Computed values

Task: estimate the r2SCAN+U result for CaFeVO5 (space group P-1).
Answer: largest atomic moment 3.82 μB, magnetisation 0.00 T and lead of parallel spins over the best other order -156 meV per magnetic atom

Q: What does r2SCAN+U give for Sr5La2Mn2O10 (space group No. 139) (remark: the magnetic order is undecided)?
A: The largest atomic moment is 3.47 μB, the magnetisation is 0.31 T, the size of the spin polarisation at Fermi level is 87 % and the lead of parallel spins over the best other order is 0.0 meV per magnetic atom.

Task: estimate the DFT-r2SCAN result for Mn2FeNi4Al (space group No. 123).
Answer: largest atomic moment 3.72 μB, magnetisation 1.63 T, size of the spin polarisation at Fermi level 57 % and lead of parallel spins over the best other order 20 meV per magnetic atom

Q: What does DFT-r2SCAN give for Ti2In (space group P-3m1)?
A: The largest atomic moment is 1.36 μB, the magnetisation is 0.17 T and the size of the spin polarisation at Fermi level is 12 %.